compound & space group & system & method & d$_{min}$(Pt–B), q = +2 [Å] & d$_{min}$(Pt–B), q = +1 [Å] & d$_{min}$(Pt–B), q = -2 [Å] \\
\hline
tetraboron carbide (B$_{4}$C) & Cm, monoclinic & platinum interstitial (Pt$_{i}$) & r2SCAN meta-GGA & 1.97 & 1.96 & 1.99 \\